{"formula": "Cu₂La₅Pd", "sg": "Fmmm, orthorhombic", "case": "neutral Cu-on-Pd antisite, 32-atom cell, μi = μi(pure element)", "xc": "r2SCAN meta-GGA", "defect formation energy [eV]": 1.45}
{"formula": "La3CrAl3Ge2", "sg": "P-62m", "xc": "PBEsol+DMFT", "largest paramagnetic-state d-shell local moment at long times [μB]": 3.441, "instantaneous d-shell moment (maximum over sites) [μB]": 3.687}
{"formula": "BNi₆Sn₂", "sg": "Fm-3m, cubic", "case": "neutral B-on-Ni antisite, 36-atom cell, μi = μi(pure element)", "xc": "DFT-LDA", "remark": "doubtful: it includes the strain energy of another functional's geometry", "defect formation energy [eV]": 1.25}
{"formula": "CoPbO6At", "sg": "P312", "case": "(11-20) surface, 7.8 Å film", "xc": "HSE06 hybrid DFT", "net magnetic moment μ [μ_B/atom]": 0.15}
{"formula": "CsO₃V", "sg": "Pbcm, orthorhombic", "case": "(010) surface plane, 6.1-Å-thick slab", "xc": "DFT (PBEsol)", "conduction band minimum below the vacuum level [eV]": 2.91}
{"formula": "AsInO₄", "sg": "I4₁/amd, tetragonal", "measured": "AsInO4 (phase not stated): formation enthalpy -233.8 kcal/mol, or -1.69 eV/atom (298 K)", "xc": "HSE06 hybrid DFT", "formation energy per atom [eV per atom]": -1.45}
{"formula": "TlSe-type In₀.₅Ga₀.₅Te", "case": "substitutional Sb on the In site, 1/8 substitution", "xc": "LAK", "remark": "doubtful: it includes the strain energy of another functional's geometry", "substitutional energy [eV]": 2.19}
{"formula": "N₄NbTi₂Zr", "sg": "P4mm, tetragonal", "case": "substitutional Sn on the Ti site (site 1 of 2), 1/8 substitution", "xc": "r2SCAN meta-GGA", "substitutional energy [eV]": 6.53}
{"formula": "Ag₃Al₄Ba₂Zn", "sg": "P-4m2, tetragonal", "case": "neutral vacant Al site (site 2 of 3), periodic cell with 40 atoms", "xc": "r2SCAN+SOC", "remark": "doubtful: the average over energy may be far from the value at the Fermi level itself, and can even change the other way", "DOS within ~0.4 eV of EF [states/eV per atom]": 0.565}
{"formula": "Nb₃RuZr", "sg": "R3m, rhombohedral", "xc": "DFT (PBEsol)", "DOS within ~0.4 eV of EF [states/eV per atom]": 0.840, "mixing energy relative to Zr₄Ru and Nb₄Ru in the R-3m structure [meV/atom]": 62.15}
{"formula": "Cd₃MgO₆Zn₂", "sg": "R3, rhombohedral", "case": "neutral vacant O site (site 1 of 4), 24-atom cell, μi = μi(pure element)", "xc": "HSE06 hybrid DFT", "remark": "doubtful: it includes the strain energy of another functional's geometry", "defect formation energy [eV]": 2.25}
{"formula": "Ni2AuCu", "sg": "P4mm", "case": "(110) surface, 5.7 Å film", "xc": "HSE06 hybrid DFT", "remark": "doubtful: it includes the strain energy of another functional's geometry", "surface energy γ [J/m²]": 0.91}